Compound & Symmetry & System & Theory & Result \\
\hline
CdCO3 & R-3c & on the lattice of ZnCO3 & GGA-PBE & ⟨d$_{NN}$⟩ 1.451 Å; mean bond length between the Cd site and its 6 nearest neighbours 2.157 Å \\
InAlSb2 & Cm & +1% biaxial strain in the (100) plane, other dimensions held & GGA-PBE & ⟨d$_{NN}$⟩ 2.868 Å; shortest In–neighbor distance in the first coordination shell 2.984 Å; longest In bond length in the first coordination shell 3.860 Å \\
Sn$_{2}$GeSiO$_{8}$ & Pmmm & +3% shear strain between [010] and [100] & GGA-PBEsol & ⟨d$_{NN}$⟩ 1.903 Å; shortest O–neighbor distance in the first coordination shell 1.812 Å; longest O bond length in the first coordination shell 2.064 Å \\
wurtzite-stannite Cu$_{2}$MnGeS$_{4}$ & - & +4.5% shear strain between [001] and [100] & GGA-PBE & ⟨d$_{NN}$⟩ 2.297 Å; shortest Cu–neighbor distance in the first coordination shell 2.297 Å; longest Cu bond length in the first coordination shell 2.333 Å \\
Nb$_{3}$TaC$_{4}$ & R-3m & on the lattice of Zr3TaC4 & GGA-PBE & ⟨d$_{NN}$⟩ 2.316 Å; mean bond length between the Nb site and its 6 nearest neighbours 2.329 Å \\
strontium iron niobate & P4/mmm & +4.5% biaxial strain in the (110) plane, other dimensions held & r²SCAN & ⟨d$_{NN}$⟩ 2.157 Å; shortest Nb–neighbor distance in the first coordination shell 1.986 Å; longest Nb bond length in the first coordination shell 2.027 Å \\
ZnSnO$_{2}$ & P4mm & on the lattice of CdSnO2 & PBE+D3(BJ) & ⟨d$_{NN}$⟩ 2.097 Å; mean bond length between the Zn site and its 4 nearest neighbours 2.041 Å \\
nickel disilicide & Fm-3m & +3% biaxial strain in the (110) plane, other dimensions held & GGA-PBEsol & ⟨d$_{NN}$⟩ 2.370 Å; shortest Ni–neighbor distance in the first coordination shell 2.370 Å; longest Ni bond length in the first coordination shell 2.391 Å \\